## bare (110) face of tungsten, reaction HfCp(NMe2)3 → C11H22HfN3* + H* (by C-H scission; HfCp(NMe2)3 = (cyclopentadienyl)tris(dimethylamido)hafnium) at a full inhibitor layer of benzenethiol (bound by PhSH → C6H5* + S* + ½ H2; 2.0 per nm²), slab cell with a surface area of 1.48 nm²
r²SCAN+rVV10 results
reacting C···H separation at the transition state: 1.58 Å
reacting H···W separation at the transition state: 1.99 Å
reacting C···W separation at the transition state: 2.98 Å

## 6.25 cat.% Al + 3.12 cat.% Si co-doped tetragonal Hf₀.₅Zr₀.₅O₂ (P42/nmc) with compensating O vacancies on 1.56% of O sites, zero pressure, one Zr₁₅Hf₁₄Al₂SiO₆₃ SQS
HSE06 on r²SCAN+rVV10 geometries results
remark: the same calculation in r2SCAN+rVV10 missed its lab check; the polar phase is strongly distorted; the tetragonal cell is distorted, and is tetragonal only on average
energy above the polar orthorhombic phase (Pca2_1): -40.9 meV per formula unit